LaTi3Si4 in Pm, Sb substituting for Si (site 3 of 4), 6.25% Sb / DFT-PBE / electronic DOS in a window of about ±0.4 eV centered on the Fermi energy 0.617 states/eV per atom
NiAs2, film with its surfaces parallel to the (001) planes, around 9 angstroms thick, outermost nickel swapped out for palladium / DFT-PBEsol / mean nearest-neighbour distance 2.350 Å / out-of-plane distance between the outermost atoms 7.232 Å / substituent–host NN distance in the slab 2.417 Å
SrSnN2(100) in P4/nmm, no. 129, 8.0 Å slab / DFT-PBE / ionisation energy 3.69 eV
MoGeSi in I4mm, (110) surface, 11.5 Å film / rSCAN / work function 4.23 eV